| Crystal | Space group | Functional | Remark | Result |
|---|---|---|---|---|
| Sr$_3$Pu$_2$HfAs$_6$ | C2/m, monoclinic | r2SCAN+rVV10 | - | effective mass of electrons at an angle of 3° to the crystallographic a axis 11 m_e; conduction-band effective mass along b 12 m_e; electron effective mass along a direction 3° from the reciprocal axis c* 22 m_e |
| Mn$_6$RuIr | P4/m, tetragonal | r2SCAN | - | C$_{16}$ 0.4 GPa |
| Al$_2$GeS | I$\bar{4}$2d, tetragonal | r2SCAN | - | V/N 21.9 Å3/atom |
| ZnZrCl$_6$ | P$\bar{3}$1c, trigonal | r2SCAN+rVV10 | - | electron effective mass in the ab plane 2.8 m_e; c-axis electron effective mass 12 m_e |
| ScPd5Ge | P4/mmm | r2SCAN | - | product of resistivity and electron mean free path along the least favourable axis 26.8 ×10⁻¹⁶ Ω m² |
| Ta3MnRu4 | Pmmm | r2SCAN | - | mean Bader charge on tantalum atoms 1.28 e; mean Bader charge on manganese atoms 0.68 e; mean Bader charge on ruthenium atoms -1.13 e |
| YSn3Se6 | P21/m | r2SCAN+rVV10 | - | product of resistivity and electron mean free path along the least favourable axis 150 ×10⁻¹⁶ Ω m² |
| K$_5$FeO$_4$ | Pbca, orthorhombic | r2SCAN+U | - | minimum Fe–O interatomic distance 1.91 Å; minimum K–O interatomic distance 2.58 Å |
| C$_{14}$H$_9$ClN$_2$ | P2$_1$, monoclinic | r2SCAN+rVV10 | - | G-modulus 6.2 GPa; elastic modulus 16.1 GPa; Poisson ratio (ν) 0.30; density ρ 1.53 g/cm³; inverse volume compressibility 13.6 GPa; universal anisotropy index A^U 4.5 |
| RbFeTeO$_6$ | P312, trigonal | r2SCAN+U | - | calculated energy gap 1.67 eV |
| BaAlF$_5$ | P2$_1$/c, monoclinic | r2SCAN | - | C$_{46}$ -4.3 GPa |
| Rb2CePaTe4 | P2/m | r2SCAN+rVV10 | - | calculated energy gap 0.00 eV |
| VCo5Ir6 | Immm | r2SCAN | - | magnetic moment per atom 0.00 μB/atom |
| VCr$_2$ | I4/mmm, tetragonal | r2SCAN | - | imaginary dielectric function ε$_2$ (interband only) at 0.5 eV 32; imaginary dielectric function ε$_2$ (interband only) at 0.75 eV 14; imaginary dielectric function ε$_2$ (interband only) at 1 eV 19; imaginary dielectric function ε$_2$ (interband only) at 1.25 eV 14; imaginary dielectric function ε$_2$ (interband only) at 1.5 eV 13; imaginary dielectric function ε$_2$ (interband only) at 2 eV 28 |
| RhPt$_6$Ag | P4/mmm, tetragonal | r2SCAN | - | Re ε$_r$ at 633 nm wavelength -21; imaginary part of the relative permittivity at 633 nm 25 |
| SrMgCu$_2$Zn$_2$ | P$\bar{3}$m1, trigonal | r2SCAN | - | electronic DOS at the Fermi energy 0.41 per eV per atom |
| Sc$_2$ZrRh | Imm2, orthorhombic | r2SCAN | - | C$_{11}$ 165 GPa; C$_{12}$ 44.5 GPa; C$_{13}$ 80.0 GPa; C$_{22}$ 146 GPa; C$_{23}$ 47.9 GPa; C$_{33}$ 161 GPa |
| Ac$_3$CrN$_5$ | I4/mcm, tetragonal | r2SCAN shifted to the HSE06 gap | - | ordinary index n$_o$ at 589 nm (E ⊥ c) 3.14; RI at 589 nm (along c) 3.35 |
| Zr$_5$Zn$_3$ | Cmmm, orthorhombic | r2SCAN | - | mean Bader charge on zirconium atoms 0.71 e; mean Bader charge on zinc atoms -1.18 e |
| NaTl$_3$U$_2$S$_6$ | C2/m, monoclinic | r2SCAN+rVV10 | - | electric field gradient V$_{zz}$ at Na 0.70 ×10²¹ V/m²; electric field gradient asymmetry η at the sodium nucleus 0.11; modulus of the sodium nuclear quadrupole coupling e²Qq/h 1.76 MHz; frequency of the uppermost Na NQR line 0.881 MHz |
| monoclinic UCeK₂Te₄ | P2/m, no. 10 | r2SCAN+rVV10 | - | average volume of potassium atoms by Bader partitioning 22.5 Å³; average volume of cerium atoms by Bader partitioning 23.0 Å³; average volume of uranium atoms by Bader partitioning 24.8 Å³; average volume of tellurium atoms by Bader partitioning 51.6 Å³ |
| Y$_2$ScCrS$_6$ | P2$_1$/c, monoclinic | r2SCAN | Some of its fitted couplings may be false, so none of these values can be relied on | average chromium spin moment with its induced spin polarisation included 3 μ_B |
| Ca$_2$Ag$_5$ | Ibam, orthorhombic | r2SCAN | - | unscreened Drude plasma energy 4.46 eV; lowest principal unscreened plasma frequency 4.19 eV; ħω of the lowest plasmon 9.09 eV; localized surface plasmon resonance quality factor −ε$_1$/ε$_2$ at 633 nm 1.9; total solar absorptance of an opaque surface 22 %; luminous transmittance of a 10 nm thick film 48 % |
| Li$_5$AtCl$_4$ | P3m1, trigonal | r2SCAN | - | n(At 6p) per atom summed over filled states 5.7; DOS-weighted average of E − E$_{VBM}$ over occupied At 6p states -2.04 eV; n(Cl 3p) per atom summed over filled states 5.8; DOS-weighted average of E − E$_{VBM}$ over occupied Cl 3p states -4.23 eV |